Mo2W3HfN6 (C2/m) (under 4 GPa pressure) was studied in GGA-PBE, where its lattice constant a equals 14.88 Å, its lattice constant b equals 2.887 Å, its lattice constant c equals 5.771 Å, its density equals 13.47 g/cm³, its mean distance to the nearest neighbour equals 2.179 Å and its shortest distance from Mo to its first shell of neighbours equals 2.167 Å.